compound  space group  case  theory  remark  net spin moment of the cell [μB]  largest spin moment on one atom [μB]
ordered In0.75Ga0.25P0.75Sb0.25  Amm2, no. 38  point defect P_{Ga}⁰, 32-atom supercell  r²SCAN+D3(BJ)  doubtful  0.111  0.022
spinel Mg2O4V  -  point defect Mn_{V}, site fraction 1/4  HSE  -  6  3.720
technetium chloride (TcCl3)  R-3m, no. 166  point defect Ru_{Tc}, site fraction 1/6  DFT-LDA  -  1  0.319
BaCuIO6  P312, no. 149  point defect S_{O}, doped with 16.7% sulfur  TASK  -  2  0.844